gallium phosphide (GaP) in P42/mnm, tetragonal, Se_P center, 1 out of 16
functional: PET-OMat-S (machine-learned potential)
energy of substitution: 0.1 eV

RbPO3 in P21/c, monoclinic
functional: HSE06
separation of the closest pair of atoms: 1.483 Å

intermetallic Pt2NiCuAl6 in P3m1, trigonal
functional: PBEsol
elastic constant C33: 301.7 GPa
elastic constant C44: 82.02 GPa
Voigt-Reuss-Hill Poisson ratio ν_VRH: 0.260
isotropic aggregate VP: 5.819 km s⁻¹
transverse elastic wave velocity in the polycrystal: 3.314 km s⁻¹
θD from elastic constants: 444.5 K

titanium oxide (Ti2O3), (11-20)-oriented film, with a thickness of about 8 Å
functional: LDA
workfunction: 4.2 eV